Simulation summary

compound  space group  case  method  remark  effective mass of electrons [m0]  lab value
Al2 As5 B1 Ga1 In1  No. 8  -  r²SCAN  -  0.33  -
MgZrTe2  P63/mmc  -  WC  doubtful  0.64  -
carbon diselenide  No. 136  under 1 GPa  rVV10  -  0.70  -
Cd2 Hg2 S1 Te3  No. 1  -  r2SCAN+D3(BJ)  doubtful: the gap is so narrow that the bands may be inverted  0.03  -
R-niobia  No. 12  -  LAK  -  0.69  Nb2O5 (phase not stated): electron mass 3 m_e (density-of-states)
Cr1 F6 Hf1  No. 139  -  GGA-PBEsol  doubtful  1.40  -
C7H6N2  No. 4  under 0.5 GPa  rVV10  -  2.80  -
Ca5 Ni2 S12 Sr3  No. 155  biaxial ε∥ = -2.4%, (11-20) plane  r²SCAN  -  0.55  -
rocksaline MgWN2  -  -  GGA-PBEsol  doubtful  0.64  -
bismuth orthoniobate  No. 36  +2% [100] uniaxial strain, lateral dimensions fixed  r²SCAN  doubtful  1.02  -
C16H10HgN4O2  No. 2  -  LDA  -  1.11  -
Al5 As2 Sb3  No. 5  -  r²SCAN  doubtful  0.34  -